{"formula": "LiNaCl2", "sg": "Amm2", "xc": "LDA (VWN)", "remark": "doubtful: it includes the strain energy of another functional's geometry", "energy of mixing from LiCl and NaCl in the P63/mmc structure [meV/atom]": 45.42}